First-principles data

At the MACE-MPA-0+D3(BJ) (machine-learned potential) level, Al3P2As (I-4m2) shows a formation enthalpy of -0.53 eV/atom.
According to PET-OMAD-S (machine-learned potential), B6 Sr1 (Pm3̄m) (remark: without LO-TO splitting) has a highest optical phonon frequency at Γ of 1184 1/cm.
According to PBEsol, Mn2 Pd1 Zn1 (P4/mmm) has an average volume per atom of 13.7 A^3/atom.
At the PBEsol+D3(BJ) level, H2 O3 Se1 (P1) (at 4 GPa) shows a theoretical E_g^dir of 3.871 eV.
According to PBE, rhodochrosite (MnCO₃) (R3̄c) (-1% biaxial strain in the (10-10) plane) has a theoretical E_g^dir of 2.519 eV.
At the PBE+U level, F6 Mn1 Na1 Pd1 (P4₂nm) shows a net magnetic moment μ of 0.44 μ_B/atom.
At the r2SCAN+D3(BJ) level, ordered WReS₃.₅Se₀.₅ (Pm) shows a ρ_calc of 7.973 g/cc, a mean distance to the closest neighbouring atom of 2.395 Å, a unit cell dimension a of 5.532 Å, a unit cell dimension b of 3.167 Å, a unit cell dimension c of 12.41 Å and a conventional unit-cell parameter β of 90.16 deg.
According to PBE+D3(BJ), Bi1 Cd1 P1 Sn1 (R3m) (on the lattice of CdSnPSb) (remark: doubtful: differences from other cells or methods may come from unequal k-meshes, smearings or other settings) has a wavenumber of the lowest-lying optical phonon at the Brillouin zone centre (negative if imaginary) of 32.55 1/cm.
According to LDA, Al1 N2 Y1 (R3̄m) has an average volume per atom of 11.1 A^3/atom.
At the r2SCAN level, C2 Ge1 Ti3 (P6₃/mmc) (+1.5% biaxial strain in the (0001) plane) shows a wavenumber of the lowest-lying optical phonon at the Brillouin zone centre (negative if imaginary) of 82.77 1/cm.
At the PBE level, karrooite (MgTi₂O₅) (Cmcm) (+1.5% biaxial strain in the (001) plane, other dimensions held) shows an E_strained − E_unstrained of 6.215 meV per atom and a direction-averaged in-plane stress σ_ip (positive for tension) of 5.907 GPa.
At the PBE level, α-Sr2VO4 (I4/mmm) shows a DOS within ~0.2 eV of E_F of 0.334 states/eV per atom, a spin polarization P close to the Fermi level of 83.19 % and a maximum site-projected spin moment of 0.622 μB.